DFT results

r2SCAN+U gives MnSO4 (No. 31) a computed energy band gap of 4.99 eV.
HSE06 predicts that Cs2HfO3 (Cmcm) has a computed energy band gap of 5.54 eV.
HSE06 gives Cu2GaAlS4 (No. 112) a computed energy band gap of 2.20 eV.
HSE06 predicts that PdTeS (Pc) has a computed energy band gap of 0.94 eV.